Computed values

crystal; system; theory; remark; segregation energy ΔE_seg from a bulk Ir substitutional site (negative if bound) [eV]
Ag solute atom in the Σ7 (321)/[-111] symmetric tilt GB in face-centred cubic Ir; Ir substitutional site, 2.0 Å off the boundary plane, 1 solute/0.83 nm²; DFT (r2SCAN); this method missed its lab check; -0.36